| Compound | Space group | Functional | Strongest infrared line [cm-1] | Strongest infrared line's intensity [km/mol] | Total infrared intensity [km/mol] | Highest polar longitudinal frequency [cm-1] |
|---|---|---|---|---|---|---|
| AgCaF$_{5}$ | P$\bar{1}$ | r2SCAN and HSE06 | 515 | 327 | 2009 | 649 |
| CrAuGeSe$_{3}$ | Cmcm | r2SCAN and PBEsol+U | 228 | 268 | 1532 | 275 |
| SnMg$_{2}$O$_{4}$ | P4$_{1}$22 | DFT-r2SCAN | 436 | 565 | 4111 | 718 |
| GaCoCuO$_{4}$ | Imma | r2SCAN+U and HSE06 | 405 | 1061 | 3766 | 664 |
| AlVO3 | Pnma | r2SCAN+U and HSE06 | 504 | 846 | 4511 | 834 |
| Cd4Te3S | Pmn21 | r2SCAN+rVV10 and r2SCAN | 258 | 234 | 1446 | 279 |
| SnZr$_{3}$O$_{8}$ | I$\bar{4}$2m | DFT-r2SCAN | 521 | 3503 | 13489 | 746 |
| WCoLa$_{3}$O$_{6}$S$_{3}$ | P6$_{3}$/m | DFT-r2SCAN | 332 | 2465 | 12268 | 635 |
| ZnCdS$_{2}$ | Cm | DFT-r2SCAN | 253 | 356 | 1118 | 331 |
| orthorhombic ZnSiN$_{2}$ | - | DFT-r2SCAN | 702 | 536 | 4161 | 1022 |
| BaSbF$_{7}$ | P$\bar{1}$ | DFT-r2SCAN | 649 | 280 | 1744 | 691 |
| Nb$_{4}$O$_{5}$ | P4$_{2}$/nmc | r2SCAN and PBEsol+U | 575 | 5516 | 11014 | 697 |